First-principles data

## Ba₂CaCu₂HgO₆ (space group P4/mmm)
r2SCAN results
total magnetic moment per atom: 0.00 μB per atom

## BaMnO3 (space group P63cm)
r²SCAN+U results
total magnetic moment per atom: 0.00 μB per atom

## BaMnF4 (space group Cmc21)
r²SCAN+U results
total magnetic moment per atom: 0.00 μB per atom

## CuMg31O32 (space group Pm-3m)
r2SCAN results
total magnetic moment per atom: 0.02 μB per atom